First-principles data

Task: estimate the rev-vdW-DF2 result for CH3CH(CH3)OH(ads) → CH3CH(CH2)OH(ads) + H(ads) on acetylacetonate-covered Rh(111) (1.9 ligands/nm²) (1.57 nm² cell, acac: acetylacetonate) (remark: this method missed its lab check on clean surfaces' barriers).
Answer: energy barrier for the surface reaction from the adsorbed initial state 0.81 eV